a-Si3N4 surface bearing 4.3 NH2 groups and 4.3 NH groups per nm², bis(ethylcyclopentadienyl)ruthenium adsorbed on a full inhibitor layer of acetylacetone (enol) (bound by Hacac + NH2* → C5H7O2* + NH3; 3.4 per nm²), less one molecule per cell,, simulation cell cross-section 1.16 nm² | transition-state theory on rev-vdW-DF2//r²SCAN+rVV10 (remark: not checked against measurements; one patch of a glass that a learned potential made; the slab has a lower form; with estimated vibrations) | Arrhenius parameter Ea of molecular desorption at 250 °C: 0.64 eV | log10 of the molecular desorption rate constant in s⁻¹ at 150 °C: 10.6 | log10 of the molecular desorption rate constant in s⁻¹ at 250 °C: 12.1 | log10 of the molecular desorption rate constant in s⁻¹ at 350 °C: 13.0
gas-phase dissociative electron attachment e⁻ + C2F5CH=CH2 → CH2CHCF2 + CF3⁻, parent molecule: 3,3,4,4,4-pentafluoro-1-butene | PBE0-D3(BJ)//ωB97X-D3(BJ) (remark: not checked against measurements) | 0 K thermochemical threshold energy: 1.74 eV